Simulation summary

| Crystal | Method | Result |
|---|---|---|
| Al4CO4(010) with a tetragonal GeO2(100) overlayer | r2SCAN+rVV10 | work of separation per unit area 1.34 J m-2; shortest distance across the interface 1.72 Å; interface dipole 0.54 eV |
| Al0.375Ga0.625As0.5625Sb0.4375/In0.375Al0.5Ga0.125As on InP(001) | HSE06 with spin–orbit coupling | conduction band offset of In0.375Al0.5Ga0.125As with respect to Al0.375Ga0.625As0.5625Sb0.4375 -0.271 eV; valence band offset of Al0.375Ga0.625As0.5625Sb0.4375 with respect to In0.375Al0.5Ga0.125As 0.431 eV; computed bandgap of Al0.375Ga0.625As0.5625Sb0.4375 1.216 eV; computed bandgap of In0.375Al0.5Ga0.125As 1.375 eV |